First-principles data

| crystal | system | theory | remark | initial-state In 1s core-level binding energy shift relative to the In average in the defect-free film [eV] | initial-state contribution to the In 1s binding energy shift, referenced to the same atom with no defect present [eV] |
|---|---|---|---|---|---|
| non-crystalline InGaZnO₄ | In atom (neighbours O at 2.16, 2.18, 2.23 and 2.24 Å; H at 1.85 Å; nearest metal Ga at 3.16 Å; 1.85 Å from the defect) at interstitial H (charge -1; as H on metal; nearest metals In at 1.8 Å, In at 1.9 Å, Ga at 3.1 Å, Ga at 3.2 Å and Zn at 3.4 Å) | r2SCAN | not checked against measurements; a learned potential made the glass; usually not the lowest form at this charge; includes a lasting rearrangement of the glass; without the cell's charged background, about 0.2 eV higher per unit of positive charge; with the core hole its sign may differ | 0.36 | 0.45 |